Calculated properties

formula	symmetry	system	theory	⟨dNN⟩ [Å]	film thickness t from the outermost nuclear positions [Å]	min. internuclear distance [Å]
Ni	Fm-3m	(111) surface, 16.2 Å film	DFT (PBE)	2.476	14.16	2.466
Cu2NI	No. 5	(100)-oriented surface, 9.3 Å thick layer	DFT (PBEsol)	1.983	8.920	1.786